DFT results

| Formula | Symmetry | System | Method | Remark | Result |
|---|---|---|---|---|---|
| AsGa3InN3 | Cm | +1% (010) biaxial strain | PBEsol | - | lowest q = 0 optical phonon frequency ν_opt (minus sign if imaginary) 70.41 cm^-1 |
| Ni2CuGa | P4/mmm | - | AM05 | doubtful | avg. Fermi velocity v_F 3.841 10⁵ m/s |
| CdMg3S3Se | Cm | - | AM05 | - | formation energy per atom -1.11 eV atom⁻¹ |
| Al3AsSb2 | Cm | - | HSE06 | - | calculated minimum direct band gap 1.235 eV; hole eff. mass (directional harmonic avg.) 0.228 mₑ |
| Cd2O4Si | I4/mmm | cell parameters taken from Sr2SiO4 | r2SCAN | - | calculated electronic band gap 0.61 eV |
| KMg2GaO4 | I-42m | - | MACE-MPA-0 (machine-learned potential) | - | volume 13.6 A^3/atom |
| As3In4N | P3m1 | at 1.5 GPa | r2SCAN | without LO-TO splitting | highest phonon wavenumber at q = 0 (without LO–TO splitting) 509 cm^-1 |
| NiAs-type ScTe | P63/mmc | - | LDA | - | lowest q = 0 optical phonon frequency ν_opt (minus sign if imaginary) 124.3 cm^-1 |
| Br2Cl3IRb2S | Fmm2 | - | r2SCAN | - | formation energy per atom -1.07 eV atom⁻¹ |
| AlCo2Cu | I4/mmm | - | r2SCAN | - | crystal density 7.353 g/cm³; average distance from each atom to its closest neighbor 2.543 Å; a-axis lattice constant 3.641 Å; cell length c 7.101 Å; mean bond length between the Co site and its 12 nearest neighbours 2.553 Å |
| B3Ca5FO9 | Cm | under uniaxial strain of -1.5% in the [010] direction | DD-r2SCANH | - | calculated minimum direct band gap 8.068 eV |
| PdPbF6 | R-3 | +2% biaxial strain in the (0001) plane | PET-MAD-S 1.6+D3(BJ) (machine-learned potential) | - | energy relative to the unstrained structure 1.399 meV atom⁻¹; avg. in-plane stress (+ = tension) 0.679 GPa |